Computed values

With PBEsol, we obtain for LaBaTe₂ (space group P4/mmm, tetragonal) a D(E) averaged from about 0.4 eV below to about 0.4 eV above EF of 0.512 states/eV per atom.